According to HSE06 on r2SCAN+rVV10 geometries, two-layer PtSe<sub>2</sub> with antiparallel alignment and atomic planes ordered AbC AcB from bottom to top (sites lettered from the bottom, anions in capitals) (remark: not checked against measurements) has an average electrostatic potential at the top-layer atoms relative to the bottom-layer atoms of 77.1 mV.
At the rev-vdW-DF2 with spin-orbit coupling level, an α-In<sub>2</sub>Se<sub>3</sub>/α-In<sub>2</sub>Se<sub>3</sub> bilayer (top layer fourfold side up, bottom layer fourfold side down, stacking AbBcA BaCcB) (at +2% biaxial strain, sites lettered from the bottom, anions in capitals) (remark: not checked against measurements) shows an average electrostatic potential at the top-layer atoms relative to the bottom-layer atoms of 34.4 mV.